Calculated properties

gaseous RhCp(vtms), name: (cyclopentadienyl)(vinyltrimethylsilane)rhodium by ωB97X-D3(BJ) -> shortest central atom–ligand distance d(Rh–C) 2.090 Å, longest Rh–C distance from the central atom to a ligand 2.270 Å, Cp-Rh-vtms angle 139 degrees